Simulation summary

Within r2SCAN, the coherent twin boundary on (111) in As1 In1 (F-43m) (rotation twin, electron density of 10×10²⁰ /cm³ in the conduction band) is found to have an excess volume per unit fault area, ΔV/A of 0.005 angstrom.